Al2PSb (space group R3m) / r2SCAN / computed E_g: 0.86 eV
La5Si3 (space group I4/mcm) / LDA / computed E_g: 0.00 eV [experimental value: band gap 0 eV (a metal, no gap)]